According to r²SCAN+rVV10, the Ta (110)–TiSi (210) interface has an interface distance d_int of 1.95 Å. At the DFT-r2SCAN level, Zr₃Au in contact with 4H-SiC (0001) shows a specific interface energy γi of 0.81 J/m2. At the r²SCAN+rVV10 with HSE06 band edges level, SrMg (111) (Pm3̄m) on a La₂O₃ (0001) (P3̄m1) substrate (remark: this method failed a lab check: a barrier's change between two metals on one substrate) shows a φBn of 0.95 eV and a φBp of 4.33 eV. At the r²SCAN with HSE06 band edges level, Er₃Si₅ in contact with Si (110), with Sr segregation (remark: this method failed its lab check; 4f levels left out) shows a φBn of 0.50 eV and a φBp of 0.62 eV. According to r²SCAN with hybrid band edges, B₀.₆Mg₀.₄O₁.₃ on 4H-SiC (remark: a learned potential made the glass; this method failed a lab check: barrier for electrons) has a conduction band step from the semiconductor to the insulator of 1.916 eV. According to r²SCAN+rVV10, P21/m Zn3Mo2O9(10-2) on C2/c Ta2O5(111) has a separation work of 1.17 J/m2, a smallest cross-interface atomic separation of 1.97 Å and a dipole-induced potential shift at the interface of 0.04 eV. According to r²SCAN+rVV10 with HSE06 band edges, R-3m PtCoO2(11-20) on I41/amd ZrSiO4(110) (remark: this method failed a lab check: a barrier's change between two metals on one substrate) has a φBn of 1.94 eV and a φBp of 4.55 eV. According to dielectric-dependent PBE0, amorphous Hf0.6Nb0.4O2.2 on monolayer MoS2 (remark: a learned potential made the glass; this method failed its lab check) has a calculated gate dielectric bandgap of 5.517 eV.